{"formula": "BN", "sg": "F-43m, No. 216", "case": "Mg_B at the (111) intrinsic stacking fault, charge -1", "xc": "HSE06 on r2SCAN geometries", "remark": "not checked against measurements", "segregation energy (on the site nearest the fault plane, negative if bound, from the side of the polar fault on which the guest's energy is lower) [eV]": -0.464}
{"formula": "GaN", "sg": "P63mc", "case": "Sb on N's site at the I1 stacking fault on (0001), charge 0", "xc": "DFT (r2SCAN)", "remark": "not checked against measurements", "segregation energy (on the site nearest the fault plane, negative if bound) [eV]": -0.067, "segregation energy (on the lowest site near the fault, negative if bound) [eV]": -0.082, "change in the fault energy per 1% of sites (estimated for a dilute random solution) [mJ/m²]": -1.6}
{"formula": "InN", "sg": "P63mc, No. 186", "case": "substitutional Te on the N site at the (10-10) IDB*, charge +1", "xc": "HSE06 on r2SCAN geometries", "remark": "not checked against measurements", "segregation energy (on the site nearest the fault plane, negative if bound) [eV]": 0.093, "segregation energy (on the lowest site near the fault, negative if bound) [eV]": -0.074}
{"formula": "P_Al defect in the topmost plane of the Al-terminated (100) surface of NiAl", "xc": "r2SCAN+rVV10 on rescaled rev-vdW-DF2 geometries", "remark": "the same calculation in rev-vdW-DF2 missed its lab check on pure metals; metastable, as the impurity lies lower away from the site; reference state: run without spin, though it may be magnetic", "segregation energy (from the like site 5.7 Å deep, negative if this site is favored) [eV]": -1.26}
{"formula": "C", "sg": "Fd-3m, No. 227", "case": "thallium on a carbon site at a coherent twin boundary (CTB) on (111), charge -1", "xc": "PBEsol on r2SCAN geometries", "remark": "not checked against measurements", "segregation energy (on the site nearest the fault plane, negative if bound) [eV]": -0.607}
{"formula": "N_Co in CoSi(100) (Co/Si-terminated, site depth 3.0 Å)", "case": "N relaxes off the site", "xc": "rev-vdW-DF2", "remark": "this method missed its lab check on pure metals", "segregation energy (from the like site 4.3 Å deep, negative if this site is favored) [eV]": -0.47}
{"formula": "Ag", "sg": "Fm-3m, No. 225", "case": "substitutional Sn on the Ag site at the maximum of the generalized stacking fault energy (GSFE) curve for 1/6[11-2] slip on the (111) plane", "xc": "RPBE on r2SCAN geometries", "remark": "not checked against measurements", "segregation energy (on the site nearest the fault plane, negative if bound) [eV]": -0.035}
{"formula": "GaP", "sg": "F-43m, No. 216", "case": "Sb_P at the (111) intrinsic stacking fault, charge 0", "xc": "HSE06 on r2SCAN geometries (VASP)", "remark": "not checked against measurements", "segregation energy (on the site nearest the fault plane, negative if bound) [eV]": -0.036}
{"formula": "Mo", "sg": "Im-3m, No. 229", "case": "substitutional Be on the Mo site at the maximum of the generalized stacking fault energy (GSFE) curve for 1/2[1-11] slip on the (110) plane", "xc": "PBEsol on r2SCAN geometries", "remark": "not checked against measurements", "segregation energy (on the site nearest the fault plane, negative if bound) [eV]": -0.508}
{"formula": "N in place of one Ta atom 0.6 Å below the N-terminated ε-TaN(10-11) surface", "case": "N relaxes off the site", "xc": "BEEF-vdW on rescaled rev-vdW-DF2 geometries", "remark": "the same calculation in rev-vdW-DF2 missed its lab check on pure metals; metastable, as the impurity lies over 1 eV lower away from the site; reference state: metastable, as a structure with a displaced host atom lies over 1 eV lower", "segregation energy (from the like site 3.7 Å deep, negative if this site is favored) [eV]": -3.91}
{"formula": "Si", "sg": "Fd-3m, No. 227", "case": "interstitial Ag atom at a coherent twin interface on the (111) plane, charge +1", "xc": "HSE06 on r2SCAN geometries (VASP)", "remark": "not checked against measurements", "segregation energy (on the lowest site in the fault, negative if bound) [eV]": -0.241}
{"formula": "SiC", "sg": "F-43m", "case": "Si on C's site at the coherent twin boundary on (111), a rotation twin, charge 0", "xc": "PBEsol on r2SCAN geometries", "remark": "not checked against measurements", "segregation energy (on the site nearest the fault plane, negative if bound) [eV]": -0.007, "segregation energy (on the lowest site near the fault, negative if bound) [eV]": -0.029}
{"formula": "Cu", "sg": "Fm-3m, No. 225", "case": "Si_Cu at the (111) intrinsic stacking fault", "xc": "DFT (r2SCAN)", "remark": "not checked against measurements", "segregation energy (on the site nearest the fault plane, negative if bound) [eV]": -0.107}
{"formula": "Ni in place of one Pt atom in the top plane of the Pt(111) surface", "xc": "r2SCAN+rVV10 on rescaled rev-vdW-DF2 geometries", "remark": "the same calculation in rev-vdW-DF2 missed its lab check on pure metals; reference state: magnetic, but relaxed without spin", "segregation energy (from the like site 4.6 Å deep, negative if this site is favored) [eV]": 0.61}
{"formula": "Si in place of one Ni atom 0.7 Å below the Ni-terminated δ-Ni2Si(100) surface", "case": "axes b < a < c", "xc": "rev-vdW-DF2", "remark": "this method missed its lab check on pure metals; reference state: run without spin, though it may be magnetic; reference state: a host atom moved far off its site", "segregation energy (from the like site 3.8 Å deep, negative if this site is favored) [eV]": -0.37}
{"formula": "substitutional Sn at the Ir site 0.6 Å below the Si-terminated IrSi(011) surface", "case": "axes b < a < c, Sn relaxes off the site", "xc": "rev-vdW-DF2", "remark": "this method missed its lab check on pure metals; metastable, as the impurity lies lower away from the site; reference state: a whole plane shifted sideways, so it may depend on the slab's size; reference state: metastable, as a structure with a displaced host atom lies lower", "segregation energy (from the like site 3.5 Å deep, negative if this site is favored) [eV]": -1.90}